Calculated properties

Crystal; Theory; Remark; Bi-H internuclear distance to the outgoing ligand in the undissociated reactant [Å]; sum of Wiberg-Mayer bond orders to the leaving ligand; Relaxed force constant of the dissociating bond [N/m]; QTAIM charge of the leaving ligand in the reactant [e]; non-ZPE-corrected dissociation energy to fragments in their unrelaxed geometries [kJ mol⁻¹]
the gas-phase reaction BiH → Bi + H; PBE0-D3(BJ); spin-orbit coupling is treated only roughly; 1.792; 0.99; 194; -0.29; 231